Calculated properties

1. CoCp(CO)2 adsorbed on dried amorphous SiO2, with strained, exposed Si and 1.4 free OH per nm², molecular adsorbate, areal density 0.69 nm⁻²: r2SCAN+rVV10 (remark: this method missed its lab check; one small patch, and a learned potential made the glass; the surface is metastable, as it has a lower form; at best metastable, as a reacted form is lower in r2SCAN+rVV10) E_ads (negative for stable adsorption) -0.85 eV
2. SiMe3(OMe) adsorbed on Si(100)-(2×1), with one OH and one H on each dimer, and every OH on the same side of the row, molecular adsorbate, areal density 0.85 nm⁻²: CCSD(T)-corrected RPA+rSE//r2SCAN+rVV10 (remark: not checked against measurements) E_ads (negative for stable adsorption) -0.66 eV